With PET-MAD-S 1.6 (machine-learned potential), we obtain for AuCsPRb (space group Ama2) a shear modulus (Hill average) of 7.50 GPa, a Young's modulus (Hill average) of 19.98 GPa, a Poisson's ratio (Hill average) of 0.332, a longitudinal speed of sound in a polycrystal of 2.315 km/s, a transverse speed of sound in a polycrystal of 1.161 km/s and an elastic Debye temperature of 120.5 K. Calculations on AlGa2InO6 (space group P31) with MACE-MPA-0 (machine-learned potential) yield a shear modulus (Hill average) of 26.45 GPa, a Young's modulus (Hill average) of 69.13 GPa, a highest zone-centre vibration of the computed cell of 729.1 cm⁻¹, an energy of mixing from InGaO3 and AlGaO3 in the P61 structure of 23.58 meV/atom, a Poisson's ratio (Hill average) of 0.307 and a longitudinal speed of sound in a polycrystal of 4.750 km/s. With HSE06, we obtain for BaPo (space group Fm-3m) a shear modulus (Hill average) of 15.84 GPa, a Young's modulus (Hill average) of 39.76 GPa, an elastic constant C11 of 64.51 GPa, an elastic constant C12 of 8.33 GPa, an elastic constant C44 of 10.58 GPa and a Poisson's ratio (Hill average) of 0.255. With PET-OMAD-S (machine-learned potential), we obtain for Al5P2As2Sb (space group Cm) a shear modulus (Hill average) of 35.66 GPa, a Young's modulus (Hill average) of 91.23 GPa, a Poisson's ratio (Hill average) of 0.279, a Vickers hardness (empirical estimate) of 5.385 GPa, a longitudinal speed of sound in a polycrystal of 5.854 km/s and a transverse speed of sound in a polycrystal of 3.241 km/s. With PET-OMat-S (machine-learned potential), we obtain for Co3FeN8Sr4 (space group Cm) a shear modulus (Hill average) of 28.78 GPa, a Young's modulus (Hill average) of 78.04 GPa, a highest zone-centre vibration of the computed cell of 814.8 cm⁻¹, an energy of mixing from SrFeN2 and SrCoN2 in the Cmce structure of -7.511 meV/atom, a Poisson's ratio (Hill average) of 0.356 and a longitudinal speed of sound in a polycrystal of 5.020 km/s. Calculations on AgCu5Sb2Sn2 (space group Pm) with PET-OMat-S (machine-learned potential) yield a shear modulus (Hill average) of 16.06 GPa, a Young's modulus (Hill average) of 45.16 GPa, a highest zone-centre vibration of the computed cell of 174.3 cm⁻¹, an energy of mixing from Ag3SnSb and Cu3SnSb in the P21/m structure of 14.94 meV/atom, a Poisson's ratio (Hill average) of 0.406 and a longitudinal speed of sound in a polycrystal of 3.499 km/s. With MEAM (force field), we obtain for VPd (space group P4/nmm) (remark: doubtful: it relaxed to a cell whose proportions differ from the given one's by over 8%) a shear modulus (Hill average) of 52.79 GPa, a Young's modulus (Hill average) of 145.1 GPa, an elastic constant C11 of 205.6 GPa, an elastic constant C12 of 185.2 GPa, an elastic constant C13 of 158.7 GPa and an elastic constant C33 of 332.6 GPa. With HSE06, we obtain for Ag3AsCs3P (space group R3m) a shear modulus (Hill average) of 7.04 GPa, a Young's modulus (Hill average) of 18.86 GPa, an energy of mixing from Cs3Ag3P2 and Cs3Ag3As2 in the R-3m structure of 0.586 meV/atom, a Poisson's ratio (Hill average) of 0.340, a longitudinal speed of sound in a polycrystal of 2.377 km/s and a transverse speed of sound in a polycrystal of 1.169 km/s. With MACE-MPA-0 (machine-learned potential), we obtain for Co4CuSe8 (space group F-43m) a shear modulus (Hill average) of 24.97 GPa, a Young's modulus (Hill average) of 65.95 GPa, an elastic constant C11 of 90.83 GPa, an elastic constant C12 of 46.46 GPa, an elastic constant C44 of 27.02 GPa and a Poisson's ratio (Hill average) of 0.321. Calculations on MgRh3In2 (space group P4/mmm) with PET-MAD-S 1.6 (machine-learned potential) yield a shear modulus (Hill average) of 75.02 GPa, a Young's modulus (Hill average) of 189.5 GPa, an elastic constant C11 of 217.7 GPa, an elastic constant C12 of 96.00 GPa, an elastic constant C13 of 87.97 GPa and an elastic constant C33 of 219.5 GPa. Calculations on La2ScY (space group R3m) with SevenNet-0 (machine-learned potential) yield a shear modulus (Hill average) of 4.37 GPa, a Young's modulus (Hill average) of 12.54 GPa, an elastic constant C11 of 35.76 GPa, an elastic constant C12 of 29.33 GPa, an elastic constant C13 of 29.09 GPa and an elastic constant C33 of 47.17 GPa. With PET-OMat-S (machine-learned potential), we obtain for Pd5S (space group P-1) a shear modulus (Hill average) of 40.86 GPa, a Young's modulus (Hill average) of 112.1 GPa, a Poisson's ratio (Hill average) of 0.371, a longitudinal speed of sound in a polycrystal of 4.402 km/s, a transverse speed of sound in a polycrystal of 1.991 km/s and an elastic Debye temperature of 270.1 K.